1. GaMoO3 (R3m): r2SCAN+U largest atomic moment 1.81 μB, magnetisation 0.00 T, lead of parallel spins over the best other order -38.5 meV per magnetic atom
2. orthorhombic AuKS (Pnma, No. 62): G₀W₀@r2SCAN, before the exciton calculated band gap by G0W0, before the exciton 3.71 eV